We ran PW6B95-D3(BJ)//ωB97X-D3(BJ) on the vapor-phase ligand metathesis of MoCl4 with SiH2Cl2 giving MoHCl3 and SiHCl3 (remark: not checked against measurements) and found that its 298 K reaction enthalpy is 16.3 kJ/mol. We ran ωB97M-V//PBE0-D3(BJ) on the gas-phase reaction SiMe3(iBu) → SiHMe3 + Me2C=CH2 (remark: not checked against measurements) and found that its ΔH_298K for the reaction is 107.2 kJ/mol, its ΔG (298 K, 1 bar) is 59 kJ/mol, its ΔG (500 K, 1 bar) is 25 kJ/mol and its ΔG (700 K, 1 bar) is -10 kJ/mol. We ran ωB97M(2)//PBE0-D3(BJ) on the gas-phase reaction NiCl2 → NiCl + Cl and found that its ΔH_298K of reaction is 349.2 kJ/mol. When the gas-phase reaction CH3NC(CH3)NCO → CH3C(N)NCO + CH3 is calculated with RPBE//PBE0-D3(BJ) (remark: not checked against measurements), the ΔH_298K of reaction is 296.9 kJ/mol. When the gas-phase reaction Ir(allyl)(chd) + H2 → IrH(chd) + propene (chd: 1,3-cyclohexadiene) is calculated with PBE0-D3(BJ) (remark: not checked against measurements), the ΔH_298K for the reaction is 101.8 kJ/mol and the ΔS_rxn at 298 K and 1 bar is 67 J/(mol K). We ran PBE0-D3(BJ) on the gas-phase reaction Se(OMe)2 + H2O → Se(OH)(OMe) + MeOH (remark: not checked against measurements) and found that its ΔH_298K for the reaction is 12.5 kJ/mol and its ΔS_rxn at 298 K and 1 bar is 21 J/(mol K). We ran CCSD(T)//PBE0-D3(BJ) on the gas-phase reaction InMe2(NHtBu) → InMe2(NH2) + Me2C=CH2 (remark: not checked against measurements) and found that its ΔH_298K for the reaction is 64.5 kJ/mol. We ran PBE0-D3(BJ)//ωB97X-D3(BJ) on ReF6 + SiH3 → ReF5 + SiH3F (abstraction, gas phase) (remark: the same calculation in ωB97M-V missed its lab check on transition metals' reaction enthalpies; strong spin-orbit coupling is left out) and found that its 298 K reaction enthalpy is -236.3 kJ/mol. We ran ωB97M(2)//PBE0-D3(BJ) on the gas-phase reaction Al(CH3CH(CH3)O)(C2H5)2 → AlH(CH3CH(CH3)O)(C2H5) + C2H4 (remark: the same calculation in ωB97M-V missed its lab check) and found that its ΔH_298K of reaction is 119.9 kJ/mol. We ran PBE0-D3(BJ) on the gas-phase reaction SiH3I → SiH3 + I (remark: not checked against measurements) and found that its ΔH_298K of reaction is 301.0 kJ/mol and its ΔS_rxn (298 K, 1 bar) is 127 J/(mol K). When the gas-phase protolysis TaI5 + CH3OH → Ta(CH3O)I4 + HI is calculated with r2SCAN-D4//ωB97X-D3(BJ) (remark: the same calculation in ωB97M-V missed its lab check on transition metals' reaction enthalpies), the 298 K reaction enthalpy is -60.7 kJ/mol. When the gas-phase reaction Si(CH3)2(N(CH3)2)2 + Si(OCH3)(OSiH3)3 → Si(CH3)2(N(CH3)2)(OSi(OSiH3)3) + N(CH3)3 (second reactant: a molecular model of a methoxy group; surface modeled: silica) is calculated with PW6B95-D3(BJ)//ωB97X-D3(BJ) (remark: not checked against measurements), the 298 K reaction enthalpy is -125.2 kJ/mol.